Crystal & Case & Method & Remark & Calculated mean energy of the second-lowest majority-spin Mo d level in the gap (above the valence band edge) [eV] & Calculated bottom of the second-lowest majority-spin Mo d level in the gap (above the valence band edge) [eV] & Calculated top of the second-lowest majority-spin Mo d level in the gap (above the valence band edge) [eV] & Filling of the second-lowest majority-spin Mo d level in the gap [%] & Share on Mo of the second-lowest majority-spin Mo d level in the gap [%] \\
\hline
Mo-substituted β-Ga$_{2}$O$_{3}$ (C2/m, Mo on Ga sites, Mo/(Mo+Ga) = 4.17 at.%, 1.6×10²¹ cm⁻³) & periodically repeated neutral dopants, site with 6 O neighbors, r2SCAN lattice constants of the pristine host, no SOC & DFT-r2SCAN & not checked against measurements & 2.71 & 2.64 & 2.77 & 100 & 79 \\
SnO$_{2}$ (P42/mnm) heavily doped with Mo to 1.1×10²¹ cm⁻³ (4.17% substitution of Sn) & non-SOC calculation, ordered array of neutral impurities, host at its undoped r2SCAN lattice constants & LAK on r2SCAN geometries & not checked against measurements & 2.16 & 2.14 & 2.19 & 100 & 72 \\